Within r2SCAN, Y2AuAl (Amm2, no. 38) is found to have an absorption cross section per particle volume (C_abs/V) for a small sphere immersed in water, 400 to 700 nm of 29 μm²/μm³ and an absorption cross section per particle volume (C_abs/V) for a small sphere immersed in water, 700 to 1350 nm of 5.7 μm²/μm³.
Ca7Sn3O2 (Cmmm, no. 65) was studied in r2SCAN, where its absorption cross section per particle volume (C_abs/V) for a small sphere immersed in water, 400 to 700 nm equals 17 μm²/μm³ and its absorption cross section per particle volume (C_abs/V) for a small sphere immersed in water, 700 to 1350 nm equals 5.7 μm²/μm³.
Mg2Ti4CN (P-3m1, no. 164) was studied in r2SCAN, where its absorption cross section per particle volume (C_abs/V) for a small sphere immersed in water, 400 to 700 nm equals 18 μm²/μm³ and its absorption cross section per particle volume (C_abs/V) for a small sphere immersed in water, 700 to 1350 nm equals 6.4 μm²/μm³.
Hf2CSb (R-3m, no. 166) was studied in r2SCAN, where its absorption cross section per particle volume (C_abs/V) for a small sphere immersed in water, 400 to 700 nm equals 19 μm²/μm³ and its absorption cross section per particle volume (C_abs/V) for a small sphere immersed in water, 700 to 1350 nm equals 5.4 μm²/μm³.
Y6AuP2Se3 (C2/m, no. 12) was studied in r2SCAN, where its absorption cross section per particle volume (C_abs/V) for a small sphere immersed in water, 400 to 700 nm equals 19 μm²/μm³ and its absorption cross section per particle volume (C_abs/V) for a small sphere immersed in water, 700 to 1350 nm equals 14 μm²/μm³.
Within r2SCAN, Ca2Mg3Ni2 (C2/m, no. 12) is found to have an absorption cross section per particle volume (C_abs/V) for a small sphere immersed in water, 400 to 700 nm of 21 μm²/μm³ and an absorption cross section per particle volume (C_abs/V) for a small sphere immersed in water, 700 to 1350 nm of 5.5 μm²/μm³.
Within r2SCAN, CuAu4 (I4/mmm, no. 139) is found to have an absorption cross section per particle volume (C_abs/V) for a small sphere immersed in water, 400 to 700 nm of 32 μm²/μm³ and an absorption cross section per particle volume (C_abs/V) for a small sphere immersed in water, 700 to 1350 nm of 0.98 μm²/μm³.
Sc3MgNi4 (R-3m, no. 166) was studied in r2SCAN, where its absorption cross section per particle volume (C_abs/V) for a small sphere immersed in water, 400 to 700 nm equals 22 μm²/μm³ and its absorption cross section per particle volume (C_abs/V) for a small sphere immersed in water, 700 to 1350 nm equals 7.6 μm²/μm³.